Computed values

Task: estimate the r2SCAN result for sarrabusite (Pb5Cu(SeO3)4Cl4).
Answer: electron effective mass along the b axis 4.8 m_0